DFT results

* BaZn2Si2(100) surface in I4/mmm, film thickness 6.7 Å: PET-OMAD-S (machine-learned potential) surface energy 0.8 J/m²